| Formula | Symmetry | Case | Method | Ionization potential [eV] |
|---|---|---|---|---|
| In3P2As | P3m1 | (11-20) face, 4.2 Å film | HSE06@PBE | 5.67 |